Simulation summary

1. hexagonal Ba₃SnN (P6₃/mmc): r2SCAN+rVV10 g(EF) 0.65 per eV per atom
2. monoclinic PdAgAu (C2): r2SCAN meta-GGA g(EF) 0.30 per eV per atom